Calculated properties

| crystal | symmetry | case | theory | orientationally averaged κ_lat at 600 K from r2SCAN [W/m-K] | minimum principal component of κph(600 K) from the BTE at the r²SCAN level [W/m-K] | κL anisotropy (max/min) at 600 K from the r²SCAN phonon BTE | average frequency-normalised phonon linewidth at 600 K (Boltzmann transport, r2SCAN) [%] | off-diagonal fraction κOD/κL at 600 K (BTE, r2SCAN) [%] |
|---|---|---|---|---|---|---|---|---|
| α-quartz SiO2 | P3221 | temperature: 600 | Boltzmann equation in r2SCAN | 3 | 2.55 | 1.55 | 4.10 | 25.00 |